We ran HSE on monoclinic MnGaO3 [P21] and found that its E_form is -1.89 eV/atom. We ran r²SCAN on cubic CoNi6Ge [Fm-3m] and found that its E_form is -0.10 eV/atom. When tetragonal Mo2AlB2 [P4/mbm] is calculated with r²SCAN, the E_form is -0.51 eV/atom. When monoclinic Cs3P7 [Cm] is calculated with r²SCAN, the E_form is -0.52 eV/atom. When orthorhombic LaTa8C8 [Cmmm] is calculated with r²SCAN, the E_form is -0.52 eV/atom. When tetragonal Hf2PdN [P4/nmm] is calculated with r²SCAN, the E_form is -1.25 eV/atom. When hexagonal Th5Si3 [P63/mcm] is calculated with r²SCAN, the E_form is -0.56 eV/atom. When monoclinic NaTaW3O12 [C2/c] is calculated with HSE, the E_form is -2.29 eV/atom. We ran r²SCAN+rVV10 on Be3Hg2Si5As10 [I-4] and found that its E_form is -0.16 eV/atom. We ran r²SCAN on monoclinic TlCu7Pd24S14 [Cm] and found that its E_form is -0.30 eV/atom. We ran r²SCAN on rhombohedral SrCaBN2I [R3m] and found that its E_form is -1.48 eV/atom. When monoclinic Al3SbBr6 [P21] is calculated with r²SCAN, the E_form is -1.02 eV/atom. When hexagonal Sr7H12Br2 [P-6] is calculated with r²SCAN, the E_form is -0.94 eV/atom. When triclinic Sr18Co12O35 [P1] is calculated with r²SCAN+U, the E_form is -2.28 eV/atom. We ran r²SCAN+rVV10 on rhombohedral Ca2YAgAsBr5 [R-3m] and found that its E_form is -1.88 eV/atom. When BaCa4S5 [I4/mmm] is calculated with r²SCAN, the E_form is -2.38 eV/atom. When KMgP [P4/nmm] is calculated with HSE, the E_form is -0.74 eV/atom. We ran r²SCAN on tetragonal Pd15Se2 [P4mm] and found that its E_form is -0.08 eV/atom. We ran r²SCAN on orthorhombic BaCaSiO4 [P212121] and found that its E_form is -3.28 eV/atom. When orthorhombic Pd2Cu8AgAu13 [Cmm2] is calculated with r²SCAN, the E_form is -0.07 eV/atom. We ran r²SCAN on Mg4Zn3O7 [I4/mmm] and found that its E_form is -2.36 eV/atom. When monoclinic Cs15Ca16RhI16Br32 [Cm] is calculated with r²SCAN0, the E_form is -2.15 eV/atom. We ran r²SCAN on Li4CaGd4Mg3Si4O16F8 [P1] and found that its E_form is -3.43 eV/atom. When cubic Be31ZnC16 [I-43m] is calculated with r²SCAN, the E_form is -0.23 eV/atom. When orthorhombic PbLu2Se4 [Pnma] is calculated with r²SCAN+rVV10, the E_form is -1.68 eV/atom. When tetragonal ScPt8 [I4/mmm] is calculated with r²SCAN, the E_form is -0.52 eV/atom. We ran r²SCAN on orthorhombic Nb2B2As [Pmmn] and found that its E_form is -0.63 eV/atom. We ran r²SCAN+rVV10 on trigonal BaLa2GeSe2 [P-3m1] and found that its E_form is -1.90 eV/atom. When cubic Ti3Ni12Sb [Im-3m] is calculated with r²SCAN, the E_form is -0.35 eV/atom. We ran r²SCAN+rVV10 on Na3Ba2AgTe4 [P-3m1] and found that its E_form is -1.33 eV/atom. When ScCo4B4 [P2/c] is calculated with r²SCAN, the E_form is -0.42 eV/atom. We ran r²SCANh on monoclinic sodium triniobate (NaNb3O8) [P21/m] and found that its E_form is -2.79 eV/atom.